compound & space group & theory & heat of formation [eV/atom] \\
\hline
Bi$_8$S$_9$O$_3$ & P1 & MACE-MPA-0 (machine-learned potential) & -0.54 \\